DFT results

W2TiB2 in P4/mbm was studied in SevenNet-0 (machine-learned potential), where its lowest Γ-point phonon frequency excluding acoustic modes (imaginary reported as negative) equals 100.3 1/cm.

Mg2SiO4 in Fd-3m (-3.6% biaxial strain in the (001) plane) was studied in PBEsol, where its lowest Γ-point phonon frequency excluding acoustic modes (imaginary reported as negative) equals 190.0 1/cm, its relative permittivity ε_r (electronic contribution, averaged over directions) equals 3.089, its directionally averaged long-wavelength refractive index equals 1.758 and its linear birefringence (e-ray index minus o-ray index) equals 0.027. Measurements on unstrained Mg2SiO4 (forsterite, Pnma) find a refractive index of 1.66 (at 589 nm) and a size of the birefringence of 0.035 (at 589 nm).

KNbO3 in Amm2 (+1.6% biaxial strain in the (010) plane, other dimensions held) was studied in r²SCAN+D3(BJ)-ATM, where its lowest Γ-point phonon frequency excluding acoustic modes (imaginary reported as negative) equals -173.7 1/cm, its relative permittivity ε_r (electronic contribution, averaged over directions) equals 4.845 and its directionally averaged long-wavelength refractive index equals 2.201. Experiment gives unstrained KNbO3 (Amm2) an electronic permittivity of 4.69 and a refractive index of 2.2 (single crystal, at 633 nm).

CuMn2Ge in P4/mmm was studied in HSEsol (remark: doubtful: it relaxed to a cell whose proportions differ from the given one's by over 8%), where its lowest Γ-point phonon frequency excluding acoustic modes (imaginary reported as negative) equals 80.60 1/cm.

Within PBEsol, BiY3Ba4O10 in P1 is found to have a lowest Γ-point phonon frequency excluding acoustic modes (imaginary reported as negative) of 35.03 1/cm, a relative permittivity ε_r (electronic contribution, averaged over directions) of 3.990 and a directionally averaged long-wavelength refractive index of 1.998.

Within GFN1-xTB (tight binding), ordered In0.6Al0.4P0.6As0.4 in Imm2 (+2% biaxial strain parallel to (001)) is found to have a lowest Γ-point phonon frequency excluding acoustic modes (imaginary reported as negative) of 27.93 1/cm.

GaNb2P in R-3m was studied in HSE06, where its lowest Γ-point phonon frequency excluding acoustic modes (imaginary reported as negative) equals 165.2 1/cm.

ZnCoY2C in P4/mmm was studied in PBEsol, where its lowest Γ-point phonon frequency excluding acoustic modes (imaginary reported as negative) equals 58.90 1/cm, its 300 K lattice-scattering resistivity in the basal plane equals 45.79 μΩ·cm, its phonon-limited resistivity along the c axis at room temperature equals 16.95 μΩ·cm, its electron-phonon coupling constant λ equals 0.443 and its conduction-electron mean free path at room temperature equals 4.541 nm.

Within PBEsol, La2ScCu in P4mm is found to have a lowest Γ-point phonon frequency excluding acoustic modes (imaginary reported as negative) of 60.91 1/cm.

Within r2SCAN, PdNi2S4 in Cmmm (under an applied pressure of 3 GPa) is found to have a lowest Γ-point phonon frequency excluding acoustic modes (imaginary reported as negative) of 104.3 1/cm.

Within r2SCAN, NbHfZrN3 in P3m1 (-2.25% equibiaxial strain in (0001), other strain components zero) is found to have a lowest Γ-point phonon frequency excluding acoustic modes (imaginary reported as negative) of 130.6 1/cm.

SnCdMgS3 in P3m1 was studied in PBEsol, where its lowest Γ-point phonon frequency excluding acoustic modes (imaginary reported as negative) equals 67.31 1/cm.